Computed values

r2SCAN, against HSE06's band edges predicts that the P interstitial in rankinite (Ca3Si2O7) has a donor ionization energy ΔE_D from the conduction band edge of 2.69 eV, an acceptor level position above E_v of 3.74 eV and a deepest defect level measured from the nearest band edge of 2.98 eV.
hybrid DFT (HSE06) gives Sr4AlTaO8 [Cmmm] a computed smallest direct band-gap energy E_g,dir of 5.14 eV.
DFT (r2SCAN) gives Li4F3 [P4/mmm, #123] (remark: the magnetic order is undecided) a magnetic moment of 0.07 μB per atom.
DFT (r2SCAN) gives YCuSb2(101) [P4/nmm, #129] an E_surf of 0.77 J/m^2.
vdW-DF-cx predicts that Sn2Sb2Te5 [P-3m1, #164] has an average volume per atom of 31.6 Å3/atom.
DFT (r2SCAN) gives Sc8RePt2 [C2/m] an enthalpy of formation of -0.61 eV/atom.
DFT (r2SCAN) gives AcCdIn2 [Pnma, #62] a shear elastic modulus of 26 GPa and a Young's modulus of 68 GPa.
the study of adsorption in HSE06 (starting from r2SCAN's structures) gives Zr3AlN(010) [Cmcm, #63] an E_ads(H) from HSE06 of -0.644 eV.
r2SCAN+rVV10 predicts that NaSn3Se4(101) [I4/mmm, #139] has an E_surf of 0.38 J/m^2.
DD-RSH-CAM predicts that Al5C3N [P63/mmc, #194] has a computed DD-RSH-CAM direct–fundamental gap difference E_g,dir − E_g of 0.77 eV.
hybrid DFT (HSE06) predicts that 6-MnP4 has a computed energy gap of 1.63 eV. When it is measured, the band gap is 0.54 eV (triclinic 6-layer (6L), single crystal, 300 to 420 K, thermal gap, twice the resistivity activation energy, resistivity vs temperature).
DFT (r2SCAN) predicts that the (10-10) surface of CdHf4N3 [P63/mmc] has an electron work function of 3.35 eV.
DFT (r2SCAN) predicts that Ca2LaGe4(110) [Immm, #71] has an E_surf of 0.65 J/m^2.
r2SCAN+rVV10 predicts that (NF4)(BF4) [Pbcm, #57] has a shear elastic modulus of 9 GPa and a Young's modulus of 23 GPa.
DFT (r2SCAN) gives Sc4CuAg2 [I4/mmm, #139] a magnetic moment of 0.19 μB per atom.
DFT (r2SCAN) predicts that Ta5Mo4Mn [P4/mmm, #123] (remark: 65% if the elements aren't told apart) has a surface area fraction of the dominant form on the equilibrium crystal shape of 42.4 %.
DFT (r2SCAN) predicts that Cu2CdGeTe3Se(010) [Cm, #8] (remark: on (010), next to Cu) has an energy barrier for H2 dissociation from the molecularly adsorbed state (r²SCAN) of 0.66 eV, an energy barrier for dissociating gaseous H2 on the surface (r²SCAN) of 0.587 eV and a transition-state energy E_TS for dissociative adsorption of H2 (r²SCAN) of 0.59 eV.
revTPSS predicts that interstitial N in Ta3GaC [Cmcm] has a binding energy E_b of one inserted N atom of 0.24 eV, an effective volume of one added nitrogen atom of 7.7 Å^3 and a change in total cell magnetisation on addition of one nitrogen atom of 0.00 Bohr magnetons.
hybrid DFT (HSE06) gives ZnAl2Se2S2 [C2, #5] a computed energy gap of 3.54 eV.
DFT (r2SCAN) gives Y2AgGa(331) [Fm-3m, #225] an E_surf of 1.20 J/m^2.
DFT (r2SCAN) predicts that CaPd4Ga6 [P-6m2, #187] has an average volume per atom of 17.0 Å3/atom.
DFT-PBEsol predicts that Ba7GeTa16O48 [P31m] has an enthalpy of formation of -2.98 eV/atom.
DFT (r2SCAN) predicts that body-centered cubic W(110) has an E_surf of 3.54 J/m^2. Experiment gives W (Im-3m) a mean surface energy of 2.8 J/m² (crystal-vapor).
DFT (r2SCAN) gives CrIr5 [C2/m, #12] a maximum local magnetic moment of 2.47 Bohr magnetons, a saturation magnetisation μ_0M_s of 0.00 T, an abs(P(E_F)) of 0.00 % and an energy of the lowest non-ferromagnetic order relative to the ferromagnetic state of -49 meV per magnetic atom.